{"formula": "zircon (ZrSiO4)", "case": "As(Zr)", "xc": "HSE06", "remark": "a further charge may be stable; this method missed its lab check", "highest stable charge [e]": 1, "lowest stable charge [e]": -1}
{"formula": "WO3 (tungstia)", "sg": "P2_1/c, no. 14", "case": "Mg(i)", "xc": "DD-RSH-CAM", "remark": "a lower state may be missing; a further charge may be stable; this method missed its lab check", "highest stable charge [e]": 2, "lowest stable charge [e]": 0.00}
{"formula": "indium atom replacing tin in a free-standing SnO monolayer", "xc": "dielectric-dependent range-separated hybrid r2SCAN", "highest stable charge [e]": 1, "lowest stable charge [e]": -1}
{"formula": "ordered Hf0.5Zr0.5O2", "sg": "P-1, no. 2", "case": "N(O), ordered alloy, host site 2i (neighbors: 1 × Hf, 2 × Zr, 1 × O, ⟨d⟩ = 2.20 Å)", "xc": "DD-RSH-CAM", "remark": "a further charge may be stable; this method missed its lab check", "highest stable charge [e]": 5, "lowest stable charge [e]": -1}
{"formula": "B4C (tetraboron carbide)", "sg": "Cm, no. 8", "case": "F(i)", "xc": "HSE06", "remark": "a lower state may be missing; this method missed its lab check", "highest stable charge [e]": 1, "lowest stable charge [e]": -1}
{"formula": "YAG (yttrium aluminium garnet)", "case": "W(Al), Wyckoff 16a site, 6-fold coordinated by O, mean neighbour distance 1.92 Å", "xc": "DD-RSH-CAM", "highest stable charge [e]": 3}
{"formula": "ordered Ga0.125Al0.875N", "sg": "Cm, no. 8", "case": "Cl(N), chemically ordered alloy, 4b position with a first shell of 3 Al and 1 Ga at a mean radius of 1.90 Å", "xc": "DD-RSH-CAM", "remark": "a lower state may be missing", "highest stable charge [e]": 2, "lowest stable charge [e]": 0.00}
{"formula": "quartz (silicon(IV) oxide)", "sg": "P3_221, no. 154", "case": "B(i)", "xc": "HSE06", "remark": "a lower state may be missing; this method missed its lab check", "highest stable charge [e]": 3, "lowest stable charge [e]": -2}
{"formula": "wurtzite BeO", "sg": "P63mc", "case": "interstitial Zn", "xc": "HSE06", "remark": "a lower state may be missing; a further charge may be stable; the guest may have taken a host atom's site; this method missed its lab check", "highest stable charge [e]": 2}
{"formula": "sinoite (disilicon dinitride oxide)", "case": "C(Si)", "xc": "r2SCAN with HSE06 band edges", "remark": "a further charge may be stable", "highest stable charge [e]": 0.00, "lowest stable charge [e]": -2}
{"formula": "alpha-quartz germanium(IV) oxide", "sg": "P3_121, no. 152", "case": "As(Ge)", "xc": "DD-RSH-CAM", "remark": "this method missed its lab check", "highest stable charge [e]": 1, "lowest stable charge [e]": -1}
{"formula": "diamond cubic elemental silicon", "case": "N(i)", "xc": "DD-RSH-CAM", "remark": "a lower state may be missing; this method missed its lab check", "highest stable charge [e]": 1, "lowest stable charge [e]": -1}